Computed values

NaNiSiO4 (space group P212121); PBE+U; magnetic moment: 0.00 Bohr magnetons per atom
niobium molybdenum sulfide NbMoS4 (space group P-6m2); PBE+D3(BJ) (remark: without LO-TO splitting); highest-frequency Γ mode without LO–TO splitting: 445 1/cm
Hf3ZrS5Se3 (space group Cm), ε_biax = -0.5% in the (100) plane; r2SCAN+D3(BJ); cell volume per atom: 23.4 Å^3/atom
scandium lead niobium oxide ScPb2NbO6 (space group Pmm2); DFT (PBEsol); cell volume per atom: 13.6 Å^3/atom